Q: What does hybrid DFT (HSE06) give for the (101) surface of Pd3ZnIn2 (space group P4/mmm) (12.0 Å film)?
A: The computed energy band gap is 0.0 eV.

As measured, bulk PbSnS2 (Pnma) has an optical gap of 1.05 eV.
Task: estimate the HISS result for the (10-10) surface of PbSnS2 (space group P-3m1) (8.3 Å film) (remark: doubtful: the cells may differ in a second way, such as a distortion that only some of them made, so their differences needn't come from the stated change).
Answer: computed energy band gap 0.9 eV

Q: What does DFT (r2SCAN) give for the (100) surface of LiMgCl2Br (space group P2_1/m) (12.5 Å film)?
A: The computed energy band gap is 5.6 eV.

Task: estimate the DFT (PBEsol) result for Cu2AlFeS4 (space group I-4).
Answer: computed energy band gap 0.0 eV